1. Be3SeS2 (space group Imm2): DFT (r2SCAN) lattice thermal conductivity along a at 300 K by the Boltzmann equation in r2SCAN 54.33 W/(m K), lattice thermal conductivity along b at 300 K by the Boltzmann equation in r2SCAN 78.28 W/(m K), lattice thermal conductivity along c at 300 K by the Boltzmann equation in r2SCAN 54.61 W/(m K), free path beyond which half of the heat is carried at 300 K by the Boltzmann equation in r2SCAN 231.5 nm, mean lattice thermal conductivity with one isotope of each element at 300 K by the Boltzmann equation in r2SCAN 74.62 W/(m K), share of the heat-carrying phonons' scattering that is by four-phonon collisions at 300 K by the Boltzmann equation in r2SCAN 3.5 %
2. RbK3Hg4Sb4Te10Se2 (space group P1): DFT (r2SCAN) lattice thermal conductivity along a at 300 K by the Boltzmann equation in r2SCAN 0.18 W/(m K), lattice thermal conductivity along b at 300 K by the Boltzmann equation in r2SCAN 0.29 W/(m K), lattice thermal conductivity along c at 300 K by the Boltzmann equation in r2SCAN 0.32 W/(m K), free path beyond which half of the heat is carried at 300 K by the Boltzmann equation in r2SCAN 9.4 nm, mean lattice thermal conductivity with one isotope of each element at 300 K by the Boltzmann equation in r2SCAN 0.26 W/(m K), share of the heat-carrying phonons' scattering that is by four-phonon collisions at 300 K by the Boltzmann equation in r2SCAN 18.0 %
3. ScSbO4 (space group P2_1/c): DFT (r2SCAN) lattice thermal conductivity along a at 300 K by the Boltzmann equation in r2SCAN 23.06 W/(m K), lattice thermal conductivity along b at 300 K by the Boltzmann equation in r2SCAN 19.97 W/(m K), lattice thermal conductivity along c at 300 K by the Boltzmann equation in r2SCAN 23.13 W/(m K), free path beyond which half of the heat is carried at 300 K by the Boltzmann equation in r2SCAN 67.9 nm, mean lattice thermal conductivity with one isotope of each element at 300 K by the Boltzmann equation in r2SCAN 21.38 W/(m K), share of the heat-carrying phonons' scattering that is by four-phonon collisions at 300 K by the Boltzmann equation in r2SCAN 3.0 %
4. RbGaSi7P2 (space group Pm): DFT (r2SCAN) lattice thermal conductivity along a at 300 K by the Boltzmann equation in r2SCAN 10.62 W/(m K), lattice thermal conductivity along b at 300 K by the Boltzmann equation in r2SCAN 14.82 W/(m K), free path beyond which half of the heat is carried at 300 K by the Boltzmann equation in r2SCAN 27.4 nm, mean lattice thermal conductivity with one isotope of each element at 300 K by the Boltzmann equation in r2SCAN 9.60 W/(m K), share of the heat-carrying phonons' scattering that is by four-phonon collisions at 300 K by the Boltzmann equation in r2SCAN 6.9 %, lattice thermal conductivity in its best direction at 300 K by the Boltzmann equation in r2SCAN 14.82 W/(m K)
5. SnGe7Te8 (space group R3m): r2SCAN+rVV10 lattice thermal conductivity along a at 300 K by the Boltzmann equation in r2SCAN 2.62 W/(m K), lattice thermal conductivity along b at 300 K by the Boltzmann equation in r2SCAN 2.62 W/(m K), lattice thermal conductivity along c at 300 K by the Boltzmann equation in r2SCAN 1.76 W/(m K), free path beyond which half of the heat is carried at 300 K by the Boltzmann equation in r2SCAN 15.8 nm, mean lattice thermal conductivity with one isotope of each element at 300 K by the Boltzmann equation in r2SCAN 2.36 W/(m K), share of the heat-carrying phonons' scattering that is by four-phonon collisions at 300 K by the Boltzmann equation in r2SCAN 12.2 %
6. tetragonal Cu2CdGeSe4: DFT (r2SCAN) lattice thermal conductivity along a at 300 K by the Boltzmann equation in r2SCAN 4.32 W/(m K), lattice thermal conductivity along b at 300 K by the Boltzmann equation in r2SCAN 4.32 W/(m K), lattice thermal conductivity along c at 300 K by the Boltzmann equation in r2SCAN 3.93 W/(m K), free path beyond which half of the heat is carried at 300 K by the Boltzmann equation in r2SCAN 143.3 nm, mean lattice thermal conductivity with one isotope of each element at 300 K by the Boltzmann equation in r2SCAN 4.23 W/(m K), share of the heat-carrying phonons' scattering that is by four-phonon collisions at 300 K by the Boltzmann equation in r2SCAN 17.9 %
7. α-SrCN2 (space group Pnma): DFT (r2SCAN) lattice thermal conductivity along a at 300 K by the Boltzmann equation in r2SCAN 4.25 W/(m K), lattice thermal conductivity along b at 300 K by the Boltzmann equation in r2SCAN 6.26 W/(m K), lattice thermal conductivity along c at 300 K by the Boltzmann equation in r2SCAN 3.22 W/(m K), free path beyond which half of the heat is carried at 300 K by the Boltzmann equation in r2SCAN 16.2 nm, mean lattice thermal conductivity with one isotope of each element at 300 K by the Boltzmann equation in r2SCAN 4.60 W/(m K), share of the heat-carrying phonons' scattering that is by four-phonon collisions at 300 K by the Boltzmann equation in r2SCAN 32.4 %
8. In7GaP8 (space group F-43m): r2SCAN+rVV10 lattice thermal conductivity along a at 300 K by the Boltzmann equation in r2SCAN 42.55 W/(m K), lattice thermal conductivity along b at 300 K by the Boltzmann equation in r2SCAN 42.55 W/(m K), lattice thermal conductivity along c at 300 K by the Boltzmann equation in r2SCAN 42.55 W/(m K), free path beyond which half of the heat is carried at 300 K by the Boltzmann equation in r2SCAN 481.2 nm, mean lattice thermal conductivity with one isotope of each element at 300 K by the Boltzmann equation in r2SCAN 43.08 W/(m K), share of the heat-carrying phonons' scattering that is by four-phonon collisions at 300 K by the Boltzmann equation in r2SCAN 25.1 %